Simulation summary

GaInYLa [#99], (110) slab, 10.4 Å film by hybrid DFT (HSE06) => computed band-gap energy 0.00 eV
1T-TiSe2 [P-3m1], Sc substituting for Ti, 1 in 9 by rev-vdW-DF2 => a-axis length 3.555 Å, cell length c 5.949 Å, average nearest-neighbor distance at the 6-coordinate dopant site 2.649 Å, lattice volume change on a per-atom basis 1.272 %
BiInCs2I6 [#146] by hybrid DFT (HSE06) (remark: doubtful) => volume per atom 50.3 Å³/atom
Sn2In [#139], (001) slab, 7.4 Å film by hybrid DFT (HSE06) (remark: doubtful) => average DOS within approximately ±0.2 eV of the Fermi level 0.657 states/eV per atom
Al2Tl4Mg2Ca [#12] by MACE-MPA-0 (machine-learned potential) => compression modulus 32 GPa
SiN [Pnnm] by SCAN => strong-absorption onset (α = 10 μm⁻¹) 3.631 eV, spectral reflectance at 589 nm 15.63 %, real part of the complex refractive index at 589 nm 2.308, optical extinction coefficient at a wavelength of 589 nm 0.000, real part of the complex refractive index at 193 nm 2.182, optical extinction coefficient at a wavelength of 193 nm 0.766 [measured: SiN (phase not stated): refractive index = 2.2 (at 1550 nm, LPCVD film, nominal composition)]
SrSnS2 [Pmn21], (100) surface, 10.4 Å film by HISS (remark: doubtful: it includes the strain energy of another functional's geometry) => surface energy per unit area 0.58 J m⁻²
CuSiO3 [#51] by OFR2 (remark: not the ground state) => max. atomic spin moment m_s 0.654 μ_B
TaSrBa2O6 [#12], (010) slab, 9.1 Å film by hybrid DFT (HSE06) => work function φ 5.96 eV
AgMgSr [#62], (001) slab, 8.8 Å film by DFT-PBEsol => work function φ 2.62 eV
Li2Ta3N5 [C2/m], Nb substituting for Ta (site 2 of 3), 8.33% Nb by DFT-PBEsol => average DOS within approximately ±0.4 eV of the Fermi level 0.167 states/eV per atom
Ru5Ni3 [P-6m2], Ag substituting for Ru (site 2 of 3), 5% Ag by SCAN => average DOS within approximately ±0.4 eV of the Fermi level 1.166 states/eV per atom
Al3In2P5 [#5], germanium replacing indium, 1 in 6 by r2SCAN+D3(BJ) => net spin magnetic moment per cell 1 μ_B, max. atomic spin moment m_s 0.142 μ_B
MgIrGe [P4/nmm], (100) surface, 12.2 Å film by HSE03 (remark: doubtful: it includes the strain energy of another functional's geometry) => surface energy per unit area 1.37 J m⁻²
Zn2Cd3S2Se3 [#160], (11-20) slab, 6.1 Å film by hybrid DFT (HSE06) => surface energy per unit area 0.34 J m⁻²
Ca3Ni4Si4 [I-43m], neutral Si vacancy, 33-atom cell by DFT (r2SCAN) => average nearest-neighbor outward relaxation at the defect site 0.284 Å, largest host-atom relaxation distance 0.552 Å
Y4PSe2S [#10], bromine replacing sulfur, 1 in 4 by hybrid DFT (HSE06) => energy of substitution 2.49 eV
La5Sb3Br [#193], neutral antisite bromine on the antimony sublattice, 36-atom cell by DFT (r2SCAN) => average nearest-neighbor outward relaxation at the defect site 0.046 Å, largest host-atom relaxation distance 0.123 Å
ZrCu2Sn [P63/mmc] by DFT-PBEsol (remark: without LO-TO splitting) => highest Γ-point phonon frequency 216 1/cm
Cd4SSe2Te [I-42m] by hybrid DFT (HSE06) => computed band-gap energy 1.51 eV
Al2ZnNiIr2Zr3 [#38], (010) slab, 18.3 Å film by DFT (r2SCAN) => surface energy per unit area 2.30 J m⁻²
Al2Y6O [#225], (111) slab, 5.5 Å film by DFT (r2SCAN) => work function φ 3.69 eV
In2Hf, slab model of the (001) surface, about 13 Å thick, with Zn for the outermost In by rev-vdW-DF2 => work function φ 4.14 eV
Ca8PN4 [#216], (001) slab, 15.7 Å film by hybrid DFT (HSE06) => computed band-gap energy 0.00 eV
CdPb2S3 [#63], (001) slab, 5.8 Å film by r2SCAN+SOC (remark: doubtful: it includes the strain energy of another functional's geometry) => surface energy per unit area 0.13 J m⁻²
AlGaFe2 [#221], neutral aluminum vacancy (site 2 of 2), 32-atom cell, from the pure elements by DFT-PBEsol => defect formation energy 2.54 eV
Pt2SSe2Te [#8] by rVV10 => average DOS within approximately ±0.4 eV of the Fermi level 0.285 states/eV per atom
ZnCdMg2O4 [#121], silver replacing cadmium, 1 in 8 by GAM => computed width of the largest electronic gap close to E_F 1.295 eV, computed HOMO-LUMO energy gap ΔE_HL 0.000 eV
ZnPo [#216], gold replacing zinc, 1 in 16 by r2SCAN+D3(BJ)-ATM+SOC => energy of substitution 0.86 eV
Mg5Sc4 [I4/mmm], neutral Sc-on-Mg antisite (next to 8 Mg and 4 Sc), 27-atom cell by DFT (r2SCAN) => average nearest-neighbor outward relaxation at the defect site 0.018 Å, largest host-atom relaxation distance 0.034 Å
InNi2Mg [#123], neutral nickel vacancy, 32-atom cell by r2SCAN-L => average DOS within approximately ±0.4 eV of the Fermi level 0.537 states/eV per atom
AsP5 [#8] by HSE06+D3(BJ) (remark: doubtful: it includes the strain energy of another functional's geometry) => E_form 0.06 eV atom⁻¹